First-principles data

Task: estimate the HSE06+rVV10 on r2SCAN+rVV10 geometries result for 1T-PtS2 monolayer, free-standing, with adjacent upper-face and lower-face S vacancies at minimum separation and one Bi atom (remark: the same calculation in r2SCAN+rVV10 missed its lab check; may not be converged; the empty opening is metastable).
Answer: binding energy at the most stable site, relative to the free atom (positive = bound) 3.97 eV, energy of the transition state for crossing the sheet, with the free atom as zero -1.91 eV, most favourable site energy, adatom on the perfect sheet taken as zero -3.08 eV and transition-state energy for passing through the sheet, relative to an adatom on the pristine sheet -1.02 eV

Q: What does r2SCAN ΔSCF on r2SCAN+rVV10 geometries give for a C atom (bonded to 3 H and N; C-N 1.46 Å; one of 4 alike) of intact adsorbed ZrCp(NMe2)3 on Ru(0001), with a quarter layer of O in hcp hollows (2×2) (coverage 0.99 per nm²) (remark: its lab check passed, but had no case like this)?
A: The C 1s BE (vs. EF, one-point calibration to experiment) is 285.25 eV.

Q: What does LC-ωPBE give for a Si dangling bond (backed by three Si, a centre of the Pb family) near the interface of SiO2 on Si0.75Ge0.25(110) strained to the silicon lattice (0.7 Å into the Si0.75Ge0.25 from interface 2, total charge 0, reaction: Si• + H2 → Si-H + H) (remark: one path at one site in one model; the released atom ends up bonded, not free; the same calculation in HSE06 missed its lab check)?
A: The EIS relative to neutral DB + H2(g) is 0.50 eV, the ETS − E(DB⁰) − E(H2, gas) is 1.58 eV, the final-state energy on the reaction path, measured from the unreacted neutral dangling bond and isolated H2 is 1.07 eV and the energy of the separated products relative to the separated reactants is 1.03 eV.

Task: estimate the rev-vdW-DF2 result for the reaction H2* + Br* → HBr* + H* on Si-terminated TaSi2(10-12) (remark: a lower path, on which other bonds change too, may exist).
Answer: hydrogen–hydrogen distance in the transition structure (bond being broken) 1.72 Å, forming H-Br bond distance at the TS 1.48 Å, transition-state imaginary-mode wavenumber with immobile slab atoms, sign dropped 200 1/cm, net Bader charge of the adsorbate at the transition state -0.66 e and zero-point energy correction to the forward activation energy 0.04 eV

Task: estimate the ωB97M-V//r2SCAN+rVV10 result for the reaction NH2* + H2O2 → OOH* + NH3 (surface group's replacement) on amorphous Si2N2O with 1.7 NH2, 3.4 OH and 3.4 NH per nm² (1.18 nm² supercell) (remark: not checked against measurements; its edge-sharing tetrahedra may be unusually reactive; one patch of a glass that a learned potential made).
Answer: forward reaction barrier from the adsorbed state 0.69 eV, TS energy vs. separated reactants -0.02 eV and reverse activation energy from an intermediate 0.89 eV

Q: What does r2SCAN+rVV10 give for Sn(NMe2)4 adsorbed on Mo(110), with half a layer of O in threefold hollows (2×1) (molecular adsorption, coverage 0.89 nm⁻²)?
A: The deformation energy of the surface is 0.60 eV, the adsorbate strain energy (distortion/interaction analysis) is 1.43 eV, the interaction energy between the deformed adsorbate and the deformed surface is -4.90 eV and the nonlocal correlation contribution to the adsorption energy (dispersion) is -1.33 eV.

Q: What does transition-state theory on HSE06-D3(BJ)//r2SCAN+rVV10 give for the reaction O-H* + Ru(PhEt)(Et-chd) → O-Ru(PhEt)(Et-chd·H)* (Ru(PhEt)(Et-chd) = (1-ethyl-1,4-cyclohexadiene)(ethylbenzene)ruthenium) on non-crystalline TiO2 with 4.1 surface OH groups per square nanometer (1.46 nm² supercell, gas pressure 10 Pa) (remark: r2SCAN+rVV10 missed its lab check on sticking probabilities; a higher saddle may lie on the way; a lower path may exist; one patch of a glass that a learned potential made; the saddle covers only part of the step)?
A: The log10(k_rev/s⁻¹) at 250 °C is 6.3.

Task: estimate the RPBE//r2SCAN+rVV10 result for the etch step *AlF + *N + HF(g) + H2O(g) → *AlF-F + *N-H + H2O(g) (HF splitting its H-F bond over AlF and N, with H2O as the proton's relay) on AlN(10-10) with all outermost Al and N atoms singly capped by F and H respectively (cell area 0.93 nm²) (remark: not checked against measurements).
Answer: ΔE‡ relative to the adsorbed reactants 2.99 eV, ETS (relative to separated reactants) 2.47 eV and activation energy of the reverse reaction starting from the adsorbed products 0.44 eV

Task: estimate the DFT-HSE06 result for V_Ge near the fully strained Si0.75Ge0.25/Si(001) heterointerface (interface 1, 2.1 Å into Si0.75Ge0.25, 4×Si coordination) (remark: one site in one model).
Answer: net spin magnetic moment in charge state -1 1 Bohr magnetons, shortest Si–Si internuclear distance across the vacancy with defect charge q = -1 2.77 Å and largest Hirshfeld atomic magnetic moment, on Si, in charge state -1 0.43 Bohr magnetons

Task: estimate the DFT (LDA) result for polar orthorhombic (Pca21) ZrO2 with In on 12.5% of the cation sites and compensating vacancies on 3.12% of the O sites (stress-free, one quasi-random Zr28In4O62 cell).
Answer: average low-frequency dielectric constant at constant strain 25.0, static dielectric constant along the long a axis at fixed strain 21.0, constant-strain static dielectric constant, b-axis component 24.8 and static relative permittivity εr along the polar c-axis at constant strain 29.2

Task: estimate the ωB97M-V/SMD//B3LYP-D4 result for the first transition state in the aqueous cleavage of the Si-C bond of Si(CH2SiH3)(OH)2-CH2SiH3 (a cluster model of SiC or SiCO) by OH⁻ (3 further explicit waters, etchant at 1 mol/L, associative path; at this point: Si-O forms).
Answer: Wiberg bond index of the Si–C bond to the leaving group 0.75, IAO charge on the central Si atom 1.67 e, intrinsic atomic orbital (IAO) charge of the departing carbon -1.10 e and Wiberg index for the partially formed Si-O bond 0.27

Q: What does r2SCAN+rVV10 give for one Cl2 molecule in methyl-terminated OSG (SiCOH) with Me/Si ≈ 0.33 (Si30C10O55H30 cell) (at one supercell's bottleneck, with a closest Cl–H contact of 2.56 Å and its centre 1.67 Å from the nearest atom of the empty host) (remark: the glass is a bond-switching model; the top is approximate, as no saddle converged)?
A: The hopping distance for the barrier crossing is 2.9 Å, the largest shift in position of a glass atom from before to after the hop is 1.8 Å, the ETS − E(shallower site) for that single hop at coarser settings is 0.10 eV and the diffusion barrier of that individual hop from its more stable site, with coarser settings is 0.20 eV.

Q: What does r2SCAN on r2SCAN+rVV10 geometries give for the reaction Si-O + H2O → Si-OH + H-O of one molecule with one Si-O bond in amorphous SiOCN with 11 at.% H (Si40O40N18C10H14 model) (attack at the Si of one SiO2N2 unit, 1.65 Å bond picked for low saddle-point energy, leaving O shared by 2 Si with a bridging angle of 134°) (remark: the same calculation in r2SCAN+rVV10 missed its lab check on reaction energies; the glass is a bond-switching model)?
A: The reaction energy ΔE referenced to the isolated molecule and the bare glass, negative if favorable is -0.73 eV.

Q: What does r2SCAN+rVV10 give for a Pca2_1 ZrO2 (001) slab in vacuum (8 cation layers) (c as the polar axis, 1×2 slab, 1 O²⁻ removed from the negative side and placed on the positive side in each 53 Å² cell) (remark: not checked against measurements)?
A: The average bond distance in metal layer 7 counting from the positively polarised surface is 2.139 Å and the average bond distance in metal layer 8 counting from the positively polarised surface is 2.080 Å.

Task: estimate the RPBE on r2SCAN geometries result for the extrinsic stacking fault (ESF) on (0001) in hexagonal Mg (magnesium) [P63/mmc] (remark: not checked against measurements).
Answer: fault energy per unit area 52.2 mJ/m²

Q: What does ωB97M-V//ωB97X-D3(BJ) give for the gas-phase reaction Ru(dmpd)2 + Si(OH)4 → Ru(OSi(OH)3)(dmpd) + Hdmpd (second reactant: a molecular model of a silanol, in a model with no Si-H; surface modeled: silica; Hdmpd: 2,4-dimethyl-1,3-pentadiene, dmpd: 2,4-dimethylpentadienyl) (remark: not checked against measurements; the saddle lies below the separated products; part of the path wasn't followed, so the barrier may be higher)?
A: The enthalpy of the singlet transition state relative to the separated reactants at 298 K is 56.6 kJ mol⁻¹.

Task: estimate the r2SCAN+rVV10//rev-vdW-DF2 result for CH3O(a) → HCHO(a) + H(a) on TiN(100)-N/Ti (remark: the same calculation in rev-vdW-DF2 missed its lab check).
Answer: forward barrier Ea,fwd, referenced to the adsorbed reactant 1.72 eV

Task: estimate the RPBE//rev-vdW-DF2 result for the reaction C6H6* → cyclo[CCHCHCHCHCH]* + H* on Si-terminated tetragonal WSi2(112) (remark: not checked against measurements).
Answer: ΔEr (each adsorbed species calculated separately) -0.82 eV

Task: estimate the DFT-r2SCAN result for Zn(Ga) in GaN (gallium nitride) (charge state -1) (remark: such values missed their lab check).
Answer: initial-state N 1s BE shift vs. the perfect crystal (avg. of 4 atoms, 2.0 Å from defect center) -0.86 eV

Q: What does optB86b-vdW on r2SCAN geometries give for titanium diffusion via vacancies in cubic Al3Sc (scandium trialuminide) [Pm-3m] (on the Al sublattice, in a pair with one Al vacancy) (remark: not checked against measurements; an upper bound; activation energies built on it missed their lab check)?
A: The migration barrier in all three dimensions is 1.12 eV and the maximum saddle-point energy of the dopant-moving jumps, with the lowest dopant–vacancy pair as zero is 0.88 eV.

Task: estimate the rev-vdW-DF2 result for Mo(HI)N on Mo/N-terminated β-Mo2N(001).
Answer: net charge of the adsorbed species by Bader analysis -0.52 e, work-function difference between the surface with and without the adsorbate, one adsorbate per 1.08 nm² -0.24 eV and highest harmonic wavenumber of the adsorbate 1729 1/cm

Q: What does LDA on r2SCAN+rVV10 geometries give for the 3-cation-layer free-standing (110) slab of α-PbO2-structured GeO2 (Pbcn) (indexed with a = 4.3 Å, b = 5.3 Å, c = 4.8 Å, no adsorbates) (remark: not checked against measurements)?
A: The surface energy per unit area (mean of both faces) is 1.52 J/m^2, the relative energy with respect to the bulk rutile phase (P42/mnm) is 607.7 meV per cation, the relative energy of the corresponding bulk phase (bulk rutile, P42/mnm, taken as zero) is 91.3 meV per cation and the absolute difference in E_vac between the top and bottom surfaces is 0.00 eV.

Task: estimate the DFT-r2SCAN result for polar orthorhombic (Pca21) HfO2 with Al on 18.8% of the cation sites and compensating vacancies on 4.69% of the O sites (0 GPa, one Hf26Al6O61 quasirandom supercell, spatially uniform +P to −P switching, cross-plane oxygen motion through Pbcm) (remark: not checked against measurements; the polar phase is strongly distorted).
Answer: ΔEsw (switching barrier) 171.1 meV per formula unit, reaction energy of polarization switching, E_final − E_initial, without dopant rearrangement -20.6 meV per formula unit and spontaneous polarization Ps (half the switched charge along c) 88.3 μC/cm²

Q: What does DFT-r2SCAN give for O(N)-O(i) in beta-silicon nitride [P63/m] (charge 0, Cs symmetry, atom: the defect's O with the longer distance to its nearest Si, with 2 Si as neighbours)?
A: The Si–O–Si bond angle is 130 deg.

Task: estimate the rev-vdW-DF2 result for the reaction SiClI* → SiI* + Cl* on Ni-terminated δ-Ni2Si(100) (axes b < a < c) (remark: not checked against measurements; an adsorbate has partly split; a bond is so stretched that an adsorbate may be little more than its pieces).
Answer: ΔEr (each adsorbed species calculated separately) 0.07 eV

Task: estimate the ωB97X-D3(BJ) result for the transition state of the gas-phase ligand exchange Ir(CH2CHCHCH2)Cp + AlH3 → IrH(CH2CHCHCH2) + AlH2Cp (S = 0 pathway, step 1 of 2).
Answer: absolute value of the imaginary frequency 336 1/cm, iridium–aluminum interatomic distance for the additional bond joining the reactants 2.83 Å, Mayer bond order for the additional inter-reactant Ir-Al bond 0.28 and net charge of the first reactant fragment from Hirshfeld population analysis 0.26 e

Task: estimate the r2SCAN+rVV10 result for the reaction SiMe3(NMe2) → SiMe3* + NMe2* (SiMe3(NMe2) = (dimethylamino)trimethylsilane) on amorphous Al2O3 with 7.2 OH per nm² (1.11 nm² cell) (remark: one patch of a glass that a learned potential made; the slab has a lower form).
Answer: bond distance of the new Si-O bond in the final state 1.78 Å and bond distance of the new N-Al bond in the final state 1.82 Å

Q: What does DFT-HSE06 give for F(O)-H(i) in monoclinic hafnium oxide [P21/c] (charge -1, spin 1/2, on the O site with 3 Hf at a mean 2.08 Å, about C1 symmetry, nucleus: Hf with 6 O at 2.10 to 2.20 Å and 1 F at 2.19 Å, with the most spin) (remark: this charge is never the stable one)?
A: The integrated spin magnetization in the atom's Voronoi volume is 0.240 electrons, the PAW-sphere s spin population of the atom is 0.002 electrons, the Np↑ − Np↓ in the atom's PAW sphere is 0.003 electrons and the d-orbital spin population in the atom's PAW sphere is 0.204 electrons.

Q: What does r2SCAN+rVV10 give for SiMe3(NHSiMe3) adsorbed on Ge(100)-(2×1), with one Cl on each dimer atom (molecular adsorption, coverage 0.78 nm⁻²)?
A: The d_min(N_ads···Cl_surf), nonbonded is 3.27 Å.

Task: estimate the r2SCAN + T-matrix and Boltzmann transport result for B(i) in 3C-silicon carbide [F-43m] (q = +1, no scattering by free electrons or holes) (remark: this method missed its lab check on dopants that give free carriers; the defect's scattering is probably a little low; may not be converged in the phonon mesh).
Answer: critical defect density nc for a 10% loss of lattice thermal conductivity (LTC) at 300 K 9.1e+18 cm⁻³ and critical defect density nc for a 50% loss of lattice thermal conductivity (LTC) at 300 K 2e+20 cm⁻³

Q: What does DFT-r2SCAN give for the tetragonal (P42/nmc) phase of ZrO2 doped with Sr on 3.12% of cation sites, with 1.56% of the O sites vacant for charge compensation (fully relaxed, single Zr31SrO63 SQS) (remark: the same calculation in r2SCAN+rVV10 missed its lab check)?
A: The energy above the polar orthorhombic phase (Pca2_1) is 22.3 meV per formula unit.

Task: estimate the BEEF-vdW on rescaled rev-vdW-DF2 geometries result for Si in place of one Cu atom 1.8 Å below the Cu(100) surface (remark: the same calculation in rev-vdW-DF2 missed its lab check on pure metals).
Answer: E_f(Si_Cu) with respect to solid Si and Cu -0.06 eV and energy of segregation from the corresponding site 5.4 Å deep to this site (negative if favorable) 0.14 eV